Compound, System, Method, Remark, Electronic reaction energy ΔE_r [eV], Reaction free energy at 200 °C with each gas at 1 bar [eV], Reaction free energy at 300 °C with each gas at 1 bar [eV], Reaction free energy at 400 °C with each gas at 1 bar [eV]
reaction Ru(PhEt)(chd)(g) + 11 O2(g) → Ru(s) + C6H6(g) + 8 CO2(g) + 6 H2O(g), "PhEt: ethylbenzene, chd: 1,3-cyclohexadiene", RPBE//rev-vdW-DF2, "this method missed its lab check, putting depositions too far uphill", -45.66, -47.38, -47.78, -48.19
reaction WOCl4(g) + 4 SiH3CH3(g) → WSi2(s) + 2 SiCl2(g) + CO(g) + 15/2 H2(g) + 3 CH3(g), -, r2SCAN+rVV10//rev-vdW-DF2, "this method missed its lab check, putting depositions too far uphill", 9.10, 3.02, 1.95, 0.87